Simulation summary

| compound | space group | system | theory | remark | formation energy per atom [eV/atom] |
|---|---|---|---|---|---|
| HgB2C8N8 | P-3m1 | 2D sheet, 1 layer thick | r2SCAN+D3(BJ) | - | 0.39 |
| intermetallic RuZn4Cd2 | I4/mmm | - | HSE06 | - | -0.04 |
| Pd3PtP2Te6 | P-3m1 | - | r2SCAN | - | -0.22 |
| intermetallic Co2Ni3 | I4/mmm | - | PBEsol | - | -0.01 |
| BaCu2O2 (barium copper oxide) | I41/amd | - | PBEsol | - | -1.36 |
| Sn3PtTe8 (tin platinum telluride) | P-3m1 | - | SG4 | - | -0.22 |
| Sr3CaRu2O9 (strontium calcium ruthenium oxide) | P21/c | - | PBEsol | not the ground state | -2.15 |
| KTl2Br3 (potassium thallium bromide) | Immm | - | HSE06 | - | -1.30 |
| VNiGe | Pnma | - | OFR2 | doubtful: it includes the strain energy of another functional's geometry | -0.34 |
| ZnSnSiO5 | C2/c | - | r2SCAN | - | -2.24 |
| PtSnV2Se8 (platinum tin vanadium selenide) | C2/m | 2D sheet, 1 layer thick | HSE06+D3(BJ) | doubtful: it includes the strain energy of another functional's geometry | -0.39 |
| ZnHg2BiI3 (zinc mercury bismuth iodide) | Pm | - | vdW-DF3-opt1 | doubtful: it includes the strain energy of another functional's geometry | -0.36 |
| V3Mo3Sb2 (vanadium molybdenum antimonide) | R32 | - | PBEsol | - | -0.17 |
| intermetallic Ca2PtAu | P4/mmm | - | r2SCAN+SOC | - | -0.85 |
| Mg4AlGa3Te4Se6 | Cm | - | PET-OMAD-S+D3(BJ) (machine-learned potential) | - | -0.66 |
| intermetallic Ti4VGa5 | P4/mmm | - | LDA | doubtful: it includes the strain energy of another functional's geometry | -0.47 |
| Mg4ZnCd3S8 (magnesium zinc cadmium sulfide) | P1 | - | PBEsol | - | -1.04 |
| MoReS4 (molybdenum rhenium sulfide) | Pm | - | r2SCAN+D3(BJ)-ATM | - | -0.78 |
| intermetallic Ta2V3Sn | P63/mmc | - | MACE-MPA-0 (machine-learned potential) | - | -0.09 |
| NbPdSi (niobium palladium silicide) | Pnma | - | PET-OMAD-S (machine-learned potential) | - | -0.77 |
| Si3Ge2Sn | I-4m2 | - | r2SCAN | - | 0.07 |
| intermetallic Mn2CoPtNi8 | P2/m | - | MACE-MPA-0 (machine-learned potential) | - | -0.07 |
| ordered Hg0.25Zn0.75Se | Cm | - | PBEsol | - | -0.54 |
| Ta2NbVO10 | P-4m2 | - | PBEsol | - | -2.71 |